Calculated properties

Calculations on solid Ba(C2H12B2N)2(dme) (C2H12B2N has SMILES [BH3-][N+]([BH3-])(C)C) (molecules joined by long bonds, space group P21/c, 4 formula units per primitive cell) with r2SCAN-D4//rev-vdW-DF2 (remark: the same calculation in rev-vdW-DF2 missed its lab check on differences between like compounds) yield a static sublimation energy (no vibrations) of 172.1 kJ/mol, a sublimation enthalpy at 298 K (estimated as the static energy minus 2RT) of 167.1 kJ/mol and a D4 dispersion part of the static sublimation energy of 72.4 kJ/mol.